amorphous InGaZnO4 of low density (5.53 g/cm³), O atom (bonded to 2 In and 2 Zn; 3.15 Å from the defect) at interstitial H (charge +1; as a hydroxyl; nearest metals Zn at 2.3 Å, Ga at 2.5 Å, In at 2.6 Å, Zn at 2.8 Å and In at 2.9 Å) by HSE06 on r2SCAN geometries (remark: such values missed their lab check; a learned potential made the glass) => C_Q(¹⁷O) 1.74 MHz